Relaxed structures from a DFT study of interstitial B near the interface of Si4O5N2 on Si(001)

They can include metastable forms and reference structures, such as a clean host or a free molecule. Learned potentials proposed many of the starting structures, and made any amorphous part.

A periodic cell (BH6N22O54Si154, net moment 1 μB), relaxed in r2SCAN:
237
Lattice="11.5491 0 0 0 11.5491 0 -0.5436 -0.5228 28.8671" pbc="T T T"
O 10.929 7.223 0.078
O 0.398 11.312 0.329
Si 4.324 7.432 0.411
O 3.307 11.283 0.399
Si 9.316 3.814 0.516
N 3.703 3.755 0.611
Si 10.304 11.395 0.554
Si 4.959 11.188 0.651
Si 5.341 3.417 1.044
Si 2.054 3.569 0.978
Si 9.51 7.406 0.959
Si 2.128 7.582 1.062
Si 1.837 11.31 1.17
O 5.496 7.793 1.52
Si 9.573 1.769 1.835
Si 9.57 9.513 1.968
Si 5.556 1.429 2.145
Si 5.531 9.366 2.142
Si 9.409 5.485 2.213
Si 1.705 5.563 2.194
Si 1.783 1.733 2.363
Si 1.785 9.396 2.44
Si 5.672 5.21 2.454
Si 7.622 1.647 3.314
Si 7.585 9.489 3.344
Si 11.307 1.804 3.502
Si 11.345 5.556 3.548
Si 3.737 1.685 3.639
Si 3.653 5.526 3.578
Si 7.583 5.544 3.64
Si 11.311 9.419 3.571
Si 3.739 9.427 3.689
Si 7.57 3.543 4.84
Si 7.56 7.571 4.821
Si 7.578 11.35 4.791
Si 11.334 11.393 4.847
Si 11.373 3.66 4.93
Si 3.705 7.454 4.94
Si 11.329 7.487 4.904
Si 3.708 3.632 4.953
Si 3.695 11.347 4.994
Si 5.662 3.627 6.246
Si 1.736 7.488 6.237
Si 5.655 7.508 6.237
Si 1.71 11.369 6.227
Si 5.672 11.36 6.223
Si 9.447 11.354 6.229
Si 1.757 3.626 6.278
Si 9.45 3.613 6.272
Si 9.428 7.514 6.263
Si 1.741 1.705 7.617
Si 5.636 1.708 7.6
Si 9.46 1.697 7.628
Si 1.75 5.576 7.614
Si 5.658 5.576 7.592
Si 9.428 5.572 7.606
Si 1.722 9.44 7.56
Si 5.629 9.441 7.588
Si 9.451 9.447 7.606
Si 3.69 1.705 8.931
Si 3.703 5.594 8.945
Si 3.656 9.461 8.896
Si -0.162 1.699 8.982
Si 7.531 1.709 8.974
Si 7.535 5.591 8.995
Si 11.367 5.586 8.969
Si -0.166 9.458 8.95
Si 7.532 9.458 8.966
Si -0.166 3.635 10.305
Si 3.689 3.632 10.272
Si 7.519 3.636 10.3
Si 7.529 7.547 10.319
Si -0.162 7.551 10.302
Si 3.663 7.564 10.277
Si 3.663 11.347 10.306
Si -0.157 11.345 10.363
Si 7.518 11.358 10.364
Si 1.775 3.62 11.647
Si 9.442 3.605 11.626
Si 5.595 3.651 11.645
Si 5.579 7.636 11.636
Si 1.777 -0.198 11.721
Si 5.558 -0.185 11.69
Si 9.459 -0.181 11.709
Si 1.754 7.534 11.681
Si 9.469 7.583 11.652
Si 9.481 5.582 12.844
Si 5.53 5.665 12.856
Si 5.556 1.734 13.036
Si 1.755 5.554 12.968
Si 1.749 1.733 13.083
Si 9.442 1.737 13.075
Si 1.806 9.44 13.105
Si 5.61 9.504 13.132
Si 9.448 9.474 13.098
Si 7.513 5.755 14.039
Si -0.217 5.417 14.25
Si 3.689 5.648 14.314
Si 7.475 1.707 14.391
Si -0.154 9.413 14.419
Si -0.186 1.698 14.455
Si 3.673 1.8 14.457
Si 3.71 9.448 14.546
Si 7.551 9.62 14.528
Si 7.313 3.843 15.282
Si -0.135 7.347 15.521
Si 7.514 7.538 15.578
Si -0.19 -0.238 15.828
Si 3.734 -0.109 15.832
Si -0.272 3.604 15.844
Si 3.604 3.795 15.763
Si 3.721 7.457 15.864
Si 7.619 -0.017 16.073
Si 9.053 3.853 16.737
Si 5.615 4.444 16.801
Si 9.468 7.081 16.756
Si 5.759 6.797 16.931
Si 1.675 6.872 16.917
Si 1.744 0.191 17.028
H 1.732 1.69 17.022
Si 1.691 4.369 17.069
Si 5.578 -0.033 17.322
N 9.245 5.429 17.386
Si 9.675 -0.022 17.494
O 8.294 2.761 17.779
O 1.369 7.873 18.193
O 5.357 10.123 18.224
N 5.645 1.36 18.433
O 6.038 3.97 18.352
N 9.743 7.63 18.398
O 6.231 7.008 18.491
O 9.473 10.238 18.459
O 10.219 1.135 18.56
Si 6.896 2.615 18.612
O 1.97 3.713 18.555
Si 9.649 6.001 18.922
Si 1.831 -0.034 19.357
O 11.089 5.421 19.404
Si 9.369 8.934 19.407
N 3.547 -0.086 19.619
O 3.402 8.682 19.568
Si 4.415 9.956 19.561
Si 1.79 8.392 19.657
Si 4.529 1.339 19.79
Si 7.089 7.085 19.865
N 1.026 1.499 19.966
Si 1.9 3.052 20.037
N 7.776 8.679 19.996
N 1.161 10.003 20.016
Si 10.849 1.334 20.066
O 7.404 2.353 20.117
N 8.414 5.92 20.084
N 3.467 2.542 20.574
O 1.324 7.11 20.628
O 10.358 9.02 20.742
O 7.553 -0.267 20.774
Si 0.396 5.722 20.756
O 5.404 9.73 20.821
O 10.578 -0.008 20.915
H 6.099 6.866 20.919
O 10.153 2.505 20.959
O 1.28 4.32 20.958
Si 7.014 9.779 21.048
Si 7.047 1.212 21.234
Si -0.119 10.192 21.151
N 5.365 1.181 21.337
Si 8.952 5.673 21.688
N 10.674 5.963 21.922
H 2.901 0.533 22.082
Si 3.876 1.625 22.068
O 8.607 4.188 22.229
Si 9.24 2.704 22.313
O 7.989 1.67 22.469
O 8.065 6.739 22.53
O 7.348 9.337 22.584
O 0.567 10.369 22.617
O 5.638 7.528 23.329
Si 7.23 7.888 23.299
H 1.298 5.144 23.503
O 3.965 2.049 23.637
Si 10.882 6.379 23.573
O 10.116 2.53 23.657
O 10.62 7.957 23.899
N 0.814 5.784 24.118
Si 0.989 10.899 24.11
H 7.126 4.467 24.242
O 2.484 -0.04 24.345
O 3.221 8.132 24.294
O 9.679 5.668 24.406
O -0.009 0.539 24.535
Si 4.71 7.587 24.653
Si 3.573 1.039 24.893
N 7.824 7.83 24.908
Si 10.502 1.685 24.98
N 7.157 5.052 25.064
N 0.841 9.489 25.063
O 4.662 6.104 25.335
Si 8.408 6.177 25.261
Si 10.849 8.808 25.27
O 4.887 0.257 25.424
Si 2.175 8.537 25.494
O 9.768 9.973 25.506
O 2.48 4.492 25.619
O 9.223 0.979 25.69
Si 1.335 5.636 25.742
N 5.36 8.687 25.804
Si 7.039 8.885 26.045
O 3.041 1.992 26.092
O -0.379 2.687 26.052
Si 5.806 5.203 26.079
N 7.256 10.61 26.078
O 1.86 7.106 26.207
Si 8.882 11.071 26.311
N 5.188 3.677 26.541
O 2.919 9.51 26.541
Si 3.406 3.522 26.552
O 10.891 7.841 26.562
Si 5.886 -0.053 26.684
N 0.08 5.23 26.896
N 8.876 6.16 26.892
Si 4.378 9.169 27.115
Si 10.488 6.465 27.334
O 6.366 1.326 27.374
Si -0.278 3.603 27.377
O 6.302 6.006 27.425
O 7.437 8.375 27.545
Si 6.005 2.838 27.881
Si 7.646 6.788 27.922
N 5.057 10.545 27.888
O 9.201 11.034 27.903
O 4.162 7.952 28.121
O 0.851 2.953 28.338
O 9.943 3.575 28.29
O 7.435 3.419 28.434
B 3.321 4.168 28.391
O 3.795 5.434 28.581
H 1.069 7.273 28.567

A periodic cell (BH6N22O54Si154, charge -1), relaxed in r2SCAN:
237
Lattice="11.5491 0 0 0 11.5491 0 -0.5436 -0.5228 28.8671" pbc="T T T"
O 10.954 7.294 0.127
O 3.293 11.335 0.334
O 0.396 11.388 0.315
Si 2.232 3.764 0.478
Si 10.307 11.429 0.499
Si 9.34 3.841 0.575
O 5.115 6.022 0.611
Si 4.543 7.538 0.612
Si 2.209 7.649 0.635
Si 4.932 11.254 0.621
Si 5.224 3.288 0.79
B 1.922 5.715 0.991
Si 9.515 7.447 0.992
Si 1.84 11.404 1.168
Si 9.561 1.792 1.819
O 5.458 8.064 1.853
Si 5.447 5.226 2.047
Si 9.549 9.581 1.955
Si 5.479 1.468 2.119
Si 1.843 2.007 2.148
Si 9.37 5.526 2.24
Si 1.791 9.316 2.298
Si 5.493 9.659 2.29
Si 1.72 6.22 2.874
Si 7.573 1.725 3.261
Si 11.381 1.882 3.389
Si 7.369 5.616 3.423
Si 7.593 9.635 3.37
Si 11.339 9.431 3.499
Si 3.663 1.738 3.59
Si 3.759 5.5 3.686
Si 11.216 5.577 3.686
Si 3.631 9.524 3.704
Si 7.483 3.65 4.742
Si 7.471 7.621 4.728
Si 11.364 11.449 4.746
Si 7.566 -0.076 4.802
Si 11.326 3.642 4.936
Si 3.702 7.515 4.911
Si 11.257 7.553 4.921
Si 3.731 3.601 4.994
Si 3.599 11.433 4.989
Si 9.468 -0.101 6.173
Si 9.369 3.679 6.216
Si 1.71 7.526 6.188
Si 5.633 7.583 6.229
Si 9.329 7.592 6.224
Si 1.652 11.431 6.239
Si 5.621 11.42 6.188
Si 5.663 3.64 6.268
Si 1.735 3.669 6.261
Si 1.693 9.471 7.532
Si 5.627 1.73 7.614
Si 1.708 1.764 7.622
Si 9.419 1.768 7.599
Si 1.726 5.628 7.587
Si 5.64 5.626 7.562
Si 9.39 5.637 7.56
Si 5.61 9.508 7.573
Si 9.394 9.528 7.558
Si 3.668 1.741 8.925
Si 3.684 5.628 8.918
Si 11.335 5.627 8.93
Si 3.63 9.5 8.873
Si 11.34 9.492 8.906
Si 7.518 1.72 8.982
Si 11.345 1.767 8.965
Si 7.513 5.624 8.969
Si 7.507 9.528 8.956
Si -0.19 -0.165 10.325
Si 3.644 -0.172 10.295
Si -0.192 3.69 10.294
Si 3.673 3.67 10.26
Si 7.503 3.668 10.284
Si -0.189 7.588 10.27
Si 3.648 7.595 10.251
Si 7.514 7.588 10.286
Si 7.502 -0.159 10.387
Si 9.421 3.636 11.621
Si 1.757 3.653 11.633
Si 5.581 3.679 11.636
Si 1.735 7.558 11.649
Si 9.449 7.606 11.629
Si 5.567 7.661 11.613
Si 1.749 -0.173 11.695
Si 5.535 -0.16 11.693
Si 9.45 -0.161 11.708
Si 9.468 5.611 12.839
Si 5.524 5.694 12.848
Si 5.542 1.76 13.033
Si 1.744 5.585 12.957
Si 1.735 1.755 13.063
Si 9.435 1.76 13.066
Si 1.794 9.457 13.079
Si 5.598 9.517 13.122
Si 9.442 9.485 13.084
Si 7.504 5.774 14.041
Si -0.224 5.434 14.244
Si 3.681 5.671 14.309
Si -0.192 1.706 14.445
Si 7.468 1.722 14.384
Si 3.658 1.813 14.448
Si -0.158 9.409 14.399
Si 3.698 9.451 14.534
Si 7.546 9.618 14.515
Si 7.317 3.858 15.284
Si -0.131 7.357 15.526
Si 7.519 7.546 15.594
Si -0.19 -0.247 15.805
Si 3.725 -0.107 15.819
Si -0.27 3.611 15.834
Si 3.599 3.808 15.75
Si 3.722 7.469 15.878
Si 7.615 -0.022 16.052
Si 9.061 3.857 16.739
Si 5.612 4.443 16.798
Si 9.481 7.082 16.77
Si 5.77 6.794 16.949
Si 1.674 6.876 16.93
Si 1.737 0.165 17.026
H 1.716 1.664 17.048
Si 1.692 4.374 17.063
Si 5.577 -0.053 17.302
N 9.28 5.426 17.404
Si 9.676 -0.052 17.466
O 8.301 2.757 17.774
O 1.359 7.851 18.227
O 5.366 10.102 18.21
O 6.035 3.949 18.347
N 5.648 1.337 18.416
N 9.777 7.627 18.413
O 10.244 1.111 18.514
O 1.977 3.702 18.545
O 6.272 6.964 18.51
O 9.471 10.228 18.461
Si 6.897 2.594 18.595
Si 9.703 5.997 18.937
Si 1.841 -0.065 19.357
O 11.139 5.43 19.438
Si 9.386 8.927 19.419
Si 4.428 9.928 19.55
N 3.558 -0.115 19.607
O 3.412 8.658 19.561
Si 1.802 8.368 19.686
Si 4.539 1.309 19.776
N 1.044 1.478 19.947
Si 7.136 7.044 19.881
Si 10.865 1.318 20.016
Si 1.923 3.027 20.02
N 7.798 8.649 20.007
O 7.4 2.311 20.098
N 8.485 5.905 20.111
N 1.183 9.983 20.062
N 3.488 2.516 20.555
O 1.36 7.088 20.669
O 7.559 -0.314 20.784
Si 0.447 5.688 20.8
O 10.366 9.024 20.765
O 5.412 9.691 20.811
O 10.594 -0.007 20.894
O 10.136 2.504 20.856
H 6.149 6.811 20.935
O 1.326 4.281 20.965
Si 7.019 9.733 21.06
Si 7.047 1.171 21.218
Si -0.11 10.197 21.181
N 5.368 1.138 21.325
Si 9.018 5.636 21.718
N 10.75 5.86 22.001
H 2.892 0.524 22.071
Si 3.885 1.601 22.055
Si 9.253 2.661 22.234
O 8.626 4.147 22.218
O 7.997 1.641 22.437
O 8.115 6.699 22.538
O 7.337 9.275 22.594
O 0.525 10.399 22.67
O 5.67 7.429 23.349
Si 7.255 7.82 23.31
O 10.2 2.406 23.506
O 3.982 2.034 23.62
H 1.202 4.642 23.691
Si 10.981 6.156 23.687
O 10.844 7.745 24.032
N 0.878 5.425 24.244
Si 1.024 10.904 24.16
O 2.543 -0.076 24.339
H 7.103 4.391 24.299
O 3.266 8.112 24.297
O 9.665 5.541 24.427
O 0.092 0.577 24.651
Si 4.737 7.52 24.67
Si 3.619 1.023 24.887
Si 10.478 1.663 24.912
N 7.866 7.752 24.907
N 7.136 4.963 25.131
N 0.904 9.488 25.105
Si 8.412 6.087 25.3
Si 10.931 8.754 25.311
O 4.948 0.251 25.392
O 4.633 6.036 25.355
O 9.814 9.915 25.405
O 9.199 0.9 25.544
Si 2.224 8.497 25.503
N 5.405 8.624 25.802
O 10.895 2.821 25.937
Si 1.373 5.519 25.901
Si 7.084 8.824 26.029
N 7.292 10.542 26.022
O 3.067 1.944 26.087
Si 5.767 5.144 26.14
O 1.823 7.053 26.107
Si 8.918 11.007 26.229
O 2.521 4.458 26.317
Si 5.947 -0.09 26.648
O 2.982 9.338 26.644
N 5.151 3.661 26.741
O 10.891 7.908 26.677
N 0.018 5.25 26.935
N 8.896 6.141 26.924
Si 3.455 3.282 26.954
Si 4.482 9.092 27.164
O 6.509 1.291 27.283
Si -0.381 3.615 27.309
O 6.328 6.01 27.406
Si 10.489 6.503 27.389
O 7.482 8.363 27.54
O 9.254 11.024 27.816
Si 6.13 2.759 27.906
Si 7.658 6.777 27.941
N 5.098 10.542 27.87
O 0.8 2.797 28.031
H 1.354 7.795 28.223
O 4.476 7.87 28.199
O 7.516 3.427 28.414
O 9.996 3.624 28.399
N 3.255 2.974 28.651

A periodic cell (BH6N22O54Si154, net moment 1 μB), relaxed in r2SCAN:
237
Lattice="11.5491 0 0 0 11.5491 0 -0.5436 -0.5228 28.8671" pbc="T T T"
B 1.728 5.608 0.122
O 10.905 7.386 0.229
Si 2.293 3.661 0.302
O 0.367 11.401 0.328
O 3.293 11.363 0.315
O 5.181 6.016 0.541
Si 10.278 11.451 0.538
Si 9.318 3.816 0.617
Si 4.6 7.526 0.6
Si 4.933 11.26 0.611
Si 2.296 7.556 0.729
Si 5.264 3.239 0.775
Si 9.43 7.489 1.052
Si 1.835 11.442 1.131
O 5.517 8.065 1.835
Si 9.52 1.797 1.867
Si 5.351 5.213 1.997
Si 9.498 9.622 1.991
Si 5.483 1.451 2.139
Si 1.836 2.043 2.104
Si 1.369 5.768 2.143
Si 9.251 5.542 2.243
Si 1.774 9.411 2.295
Si 5.478 9.661 2.273
Si 7.546 1.731 3.298
Si 11.373 1.945 3.374
Si 3.441 5.595 3.371
Si 7.251 5.617 3.416
Si 7.548 9.675 3.396
Si 11.321 9.497 3.499
Si 3.64 1.782 3.567
Si 11.143 5.672 3.611
Si 3.609 9.572 3.694
Si 11.346 -0.039 4.745
Si 7.433 3.673 4.743
Si 7.415 7.63 4.705
Si 7.532 -0.052 4.837
Si 3.599 7.515 4.817
Si 3.618 3.743 4.852
Si 11.297 3.731 4.895
Si 11.233 7.617 4.904
Si 3.575 -0.066 4.981
Si 1.631 -0.08 6.232
Si 5.579 -0.092 6.193
Si 9.448 -0.068 6.175
Si 1.695 3.721 6.224
Si 5.556 3.713 6.187
Si 9.339 3.717 6.189
Si 1.67 7.565 6.185
Si 5.541 7.571 6.155
Si 9.292 7.6 6.19
Si 5.59 5.654 7.539
Si 9.363 5.661 7.547
Si 1.663 9.511 7.525
Si 5.541 9.508 7.523
Si 9.373 9.541 7.533
Si 1.677 1.812 7.597
Si 5.554 1.8 7.568
Si 9.393 1.811 7.582
Si 1.695 5.658 7.575
Si 3.627 1.78 8.917
Si 7.465 1.781 8.934
Si 3.649 5.658 8.912
Si 7.475 5.654 8.944
Si 11.307 5.655 8.923
Si 3.596 9.524 8.868
Si 7.459 9.533 8.905
Si 11.31 9.512 8.897
Si 11.319 1.803 8.951
Si 3.622 7.62 10.248
Si 3.619 -0.142 10.282
Si 7.46 -0.13 10.324
Si 11.337 -0.138 10.307
Si 3.646 3.702 10.258
Si 7.475 3.704 10.27
Si 11.337 3.718 10.291
Si 7.486 7.613 10.265
Si 11.341 7.611 10.264
Si 1.736 3.678 11.635
Si 5.559 3.706 11.632
Si 9.398 3.663 11.61
Si 1.714 7.577 11.649
Si 9.425 7.625 11.613
Si 5.546 7.681 11.604
Si 1.727 -0.154 11.685
Si 5.518 -0.137 11.674
Si 9.412 -0.137 11.67
Si 9.452 5.635 12.835
Si 5.511 5.719 12.848
Si 5.533 1.78 13.024
Si 9.416 1.776 13.047
Si 1.733 5.607 12.962
Si 1.723 1.771 13.057
Si 1.78 9.475 13.076
Si 5.587 9.536 13.112
Si 9.422 9.507 13.062
Si 7.492 5.793 14.043
Si -0.236 5.457 14.243
Si 3.674 5.69 14.315
Si -0.206 1.717 14.432
Si 7.461 1.739 14.38
Si 3.649 1.823 14.444
Si -0.176 9.428 14.388
Si 3.69 9.462 14.529
Si 7.539 9.625 14.509
Si 7.323 3.875 15.286
Si -0.133 7.378 15.53
Si 7.523 7.556 15.606
Si 3.604 3.82 15.75
Si -0.193 -0.234 15.8
Si 3.724 -0.101 15.816
Si -0.269 3.623 15.821
Si 3.728 7.482 15.891
Si 7.622 -0.018 16.041
Si 9.075 3.869 16.738
Si 5.621 4.447 16.808
Si 9.49 7.087 16.787
Si 1.675 6.892 16.94
Si 1.737 0.158 17.029
Si 5.783 6.798 16.971
H 1.714 1.656 17.061
Si 1.694 4.381 17.059
Si 5.59 -0.06 17.288
N 9.309 5.428 17.424
Si 9.683 -0.05 17.473
O 8.32 2.753 17.756
O 5.39 10.095 18.203
O 6.055 3.941 18.349
O 1.364 7.845 18.255
N 5.671 1.333 18.395
N 9.798 7.629 18.427
O 10.258 1.108 18.521
O 1.974 3.703 18.539
O 6.31 6.947 18.528
O 9.478 10.228 18.469
Si 6.921 2.585 18.584
Si 9.74 6 18.957
Si 1.861 -0.075 19.367
Si 9.405 8.93 19.433
O 11.171 5.443 19.483
Si 4.454 9.922 19.545
N 3.582 -0.122 19.591
O 3.436 8.653 19.559
Si 1.828 8.363 19.709
Si 4.565 1.303 19.751
N 1.068 1.473 19.948
Si 7.173 7.03 19.903
Si 10.89 1.314 20.019
Si 1.947 3.023 20.013
N 7.822 8.638 20.028
O 7.438 2.287 20.081
N 8.536 5.903 20.145
N 1.216 9.979 20.102
N 3.516 2.508 20.532
O 1.399 7.086 20.704
O 7.592 -0.333 20.812
Si 0.496 5.68 20.837
O 10.387 9.025 20.779
O 5.434 9.685 20.812
O 10.622 -0.006 20.906
O 10.167 2.502 20.863
O 1.369 4.272 20.974
H 6.188 6.792 20.958
Si 7.038 9.718 21.079
Si 7.076 1.159 21.211
Si -0.092 10.196 21.206
N 5.396 1.127 21.297
Si 9.076 5.624 21.749
H 2.91 0.517 22.048
Si 3.913 1.586 22.023
N 10.82 5.831 22.074
Si 9.287 2.644 22.24
O 8.68 4.138 22.251
O 8.019 1.641 22.436
O 8.168 6.684 22.569
O 7.349 9.25 22.616
O 0.5 10.396 22.721
Si 7.287 7.793 23.328
O 5.702 7.396 23.375
O 10.242 2.363 23.509
O 4.033 1.996 23.591
Si 11.006 6.149 23.764
H 0.991 4.481 24.097
O 10.867 7.742 24.063
Si 1.043 10.89 24.196
O 2.579 -0.122 24.32
H 7.185 4.358 24.328
O 3.275 8.059 24.348
N 0.822 5.396 24.505
O 9.689 5.52 24.474
O 0.156 0.593 24.735
Si 4.764 7.492 24.691
Si 3.662 0.981 24.844
Si 10.518 1.673 24.938
N 7.905 7.728 24.933
N 7.181 4.945 25.15
N 0.933 9.464 25.152
Si 8.446 6.07 25.344
O 4.986 0.225 25.384
O 4.661 6.006 25.372
Si 10.969 8.719 25.362
O 9.857 9.873 25.523
O 9.264 0.891 25.593
Si 2.262 8.487 25.561
N 5.44 8.612 25.809
O 10.859 2.932 25.916
O 3.098 1.924 26.015
Si 7.12 8.815 26.031
N 7.327 10.531 26.02
Si 5.806 5.12 26.138
Si 1.46 5.525 26.102
O 1.91 7.055 26.265
Si 8.944 11.003 26.272
O 2.583 4.413 26.364
Si 5.984 -0.098 26.643
N 5.211 3.628 26.728
O 10.982 7.779 26.681
O 3.025 9.377 26.656
Si 3.538 3.21 26.915
N 8.958 6.088 26.98
Si 4.523 9.101 27.166
O 6.56 1.277 27.275
Si -0.352 3.464 27.395
N 0.228 5.188 27.438
O 6.367 6.007 27.39
Si 10.508 6.489 27.534
O 7.538 8.349 27.536
O 9.211 -0.498 27.868
O 0.823 2.512 27.931
Si 6.184 2.741 27.9
N 5.136 10.546 27.878
Si 7.679 6.767 27.957
O 4.489 7.871 28.188
O 7.56 3.442 28.385
H 1.244 7.811 28.438
O 10.043 3.452 28.485
N 3.331 2.803 28.58

A periodic cell (BH6N22O54Si154, charge +1), relaxed in r2SCAN:
237
Lattice="11.5491 0 0 0 11.5491 0 -0.5436 -0.5228 28.8671" pbc="T T T"
O 10.874 7.296 0.151
O 0.4 11.349 0.293
O 3.306 11.301 0.329
Si 4.24 7.785 0.438
Si 10.304 11.422 0.492
Si 9.311 3.843 0.551
Si 4.958 11.262 0.591
Si 2.179 3.58 0.651
Si 5.185 3.241 0.796
B 5.317 5.697 0.781
Si 9.442 7.468 1.005
Si 2.038 7.7 1.005
Si 1.845 11.375 1.117
O 5.373 8.001 1.597
Si 9.574 1.787 1.803
Si 1.808 5.561 1.993
Si 9.554 9.583 1.966
Si 5.503 1.438 2.139
Si 1.838 1.847 2.229
Si 9.447 5.511 2.208
Si 5.52 9.564 2.187
Si 1.771 9.487 2.434
Si 5.667 4.98 2.457
Si 7.613 1.674 3.272
Si 7.586 9.556 3.346
Si 11.357 1.848 3.416
Si 11.447 5.554 3.445
Si 3.634 5.529 3.528
Si 3.7 1.704 3.624
Si 7.618 5.482 3.616
Si 11.303 9.466 3.557
Si 3.713 9.522 3.702
Si 7.525 7.57 4.749
Si 11.37 7.49 4.827
Si 7.564 11.401 4.792
Si 11.351 11.45 4.809
Si 7.585 3.522 4.857
Si 3.695 3.648 4.939
Si 11.401 3.682 4.872
Si 3.725 7.492 4.876
Si 3.657 11.406 5.026
Si 5.655 3.641 6.236
Si 9.484 3.629 6.246
Si 1.754 7.505 6.192
Si 5.653 7.519 6.205
Si 9.437 7.498 6.171
Si 1.683 11.403 6.243
Si 5.658 11.394 6.219
Si 9.458 11.402 6.195
Si 1.753 3.648 6.264
Si 1.726 9.449 7.537
Si 9.457 9.45 7.529
Si 1.738 1.736 7.625
Si 5.631 1.729 7.604
Si 9.475 1.722 7.619
Si 1.757 5.602 7.59
Si 5.659 5.593 7.573
Si 9.435 5.591 7.571
Si 5.627 9.455 7.56
Si 3.689 1.722 8.935
Si 3.706 5.606 8.931
Si 11.371 5.604 8.946
Si 3.659 9.47 8.879
Si 7.545 9.464 8.921
Si 11.375 9.456 8.912
Si -0.161 1.723 8.987
Si 7.539 1.732 8.96
Si 7.543 5.604 8.968
Si 7.528 -0.187 10.334
Si 3.691 3.65 10.271
Si -0.165 3.659 10.302
Si 7.525 3.655 10.29
Si -0.163 7.562 10.285
Si 3.667 7.573 10.264
Si 7.537 7.56 10.292
Si -0.156 11.345 10.339
Si 3.668 11.352 10.297
Si 1.777 3.633 11.645
Si 9.444 3.62 11.623
Si 5.601 3.664 11.641
Si 5.588 7.641 11.62
Si 9.469 7.588 11.637
Si 1.778 -0.2 11.708
Si 5.571 -0.183 11.675
Si 9.462 -0.18 11.693
Si 1.756 7.539 11.666
Si 9.483 5.593 12.845
Si 5.537 5.676 12.855
Si 5.565 1.739 13.025
Si 1.758 5.565 12.969
Si 1.751 1.734 13.07
Si 9.447 1.74 13.062
Si 1.812 9.438 13.096
Si 5.618 9.504 13.123
Si 9.451 9.474 13.086
Si 7.518 5.759 14.045
Si -0.214 5.421 14.252
Si 3.694 5.657 14.316
Si -0.183 1.693 14.447
Si 7.482 1.709 14.387
Si 3.677 1.796 14.446
Si -0.149 9.403 14.406
Si 3.717 9.443 14.541
Si 7.558 9.61 14.524
Si 7.325 3.844 15.29
Si -0.129 7.347 15.53
Si 7.524 7.533 15.593
Si -0.184 -0.252 15.813
Si 3.736 -0.114 15.825
Si -0.269 3.599 15.839
Si 3.608 3.793 15.754
Si 3.73 7.458 15.88
Si 7.619 -0.026 16.063
Si 9.062 3.848 16.755
Si 5.619 4.434 16.803
Si 9.481 7.072 16.776
Si 1.678 6.867 16.931
Si 1.745 0.171 17.026
H 1.73 1.67 17.027
Si 5.773 6.786 16.95
Si 1.694 4.363 17.064
Si 5.578 -0.052 17.321
N 9.277 5.418 17.416
Si 9.677 -0.046 17.474
O 8.297 2.75 17.784
O 1.359 7.831 18.231
O 5.354 10.102 18.219
N 5.647 1.336 18.437
O 6.036 3.948 18.351
N 9.76 7.627 18.414
O 10.239 1.12 18.518
O 6.265 6.967 18.51
O 9.465 10.231 18.461
Si 6.896 2.594 18.613
O 1.963 3.71 18.552
Si 9.685 6.001 18.95
Si 1.834 -0.054 19.36
Si 9.373 8.932 19.419
O 11.114 5.434 19.464
N 3.549 -0.107 19.622
O 3.398 8.662 19.569
Si 4.412 9.934 19.559
Si 1.79 8.37 19.687
Si 4.531 1.316 19.794
Si 7.12 7.061 19.886
Si 10.853 1.326 20.026
N 1.032 1.486 19.953
Si 1.908 3.038 20.029
N 7.783 8.663 20.01
N 1.166 9.988 20.04
O 7.395 2.323 20.12
N 8.467 5.925 20.127
N 3.473 2.529 20.561
O 1.335 7.101 20.685
O 7.541 -0.299 20.801
Si 0.429 5.698 20.818
O 10.355 9.022 20.762
O 5.395 9.7 20.822
O 10.574 -0.006 20.891
O 10.131 2.507 20.884
H 6.132 6.837 20.942
O 1.314 4.295 20.978
Si 7.001 9.747 21.062
Si 7.035 1.185 21.241
Si -0.123 10.201 21.161
N 5.354 1.165 21.354
Si 8.995 5.644 21.73
N 10.731 5.866 22.034
H 2.89 0.54 22.092
Si 3.863 1.634 22.065
O 8.602 4.158 22.229
Si 9.238 2.676 22.252
O 7.991 1.647 22.461
O 8.088 6.688 22.58
O 7.308 9.278 22.599
O 0.534 10.41 22.641
Si 7.213 7.826 23.307
O 5.626 7.428 23.353
O 3.91 2.103 23.632
O 10.167 2.47 23.551
H 1.36 4.927 23.712
Si 10.932 6.19 23.714
O 10.717 7.779 24.032
Si 0.991 10.92 24.131
N 0.851 5.547 24.329
O 3.193 8.089 24.3
O 2.497 -0.03 24.358
H 7.033 4.422 24.355
O 9.641 5.552 24.491
O 0.041 0.575 24.617
Si 4.687 7.558 24.661
Si 3.56 1.086 24.89
Si 10.493 1.706 24.927
N 7.803 7.78 24.921
N 0.831 9.494 25.064
N 7.088 4.99 25.19
Si 8.365 6.124 25.314
Si 10.861 8.781 25.3
O 4.925 0.354 25.38
O 4.59 6.096 25.403
O 9.761 9.953 25.414
Si 2.164 8.548 25.49
O 9.223 0.977 25.629
N 5.352 8.72 25.751
O 11.043 2.828 25.945
Si 1.344 5.62 25.98
Si 7.034 8.89 26.012
N 7.271 10.612 26.009
O 3.02 1.986 26.129
Si 5.713 5.2 26.178
Si 8.902 11.061 26.236
O 1.835 7.147 26.264
O 2.456 4.512 26.397
O 2.916 9.58 26.476
Si 5.953 0.017 26.604
O 10.852 7.936 26.682
N 5.08 3.721 26.801
N 8.831 6.2 26.947
Si 3.382 3.323 26.998
N -0.01 5.3 27.01
Si 4.391 9.309 27.027
O 6.548 1.383 27.248
Si -0.404 3.65 27.319
Si 10.426 6.544 27.406
O 6.259 6.059 27.474
O 7.392 8.429 27.541
N 5.069 10.677 27.821
O 9.221 11.017 27.833
Si 6.083 2.798 27.903
Si 7.6 6.855 27.948
O 4.204 8.143 28.1
O 0.7 2.877 28.206
O 9.841 3.579 28.243
O 7.386 3.507 28.549
H 0.983 7.443 28.522
N 3.179 2.987 28.731
O 4.014 5.686 28.76
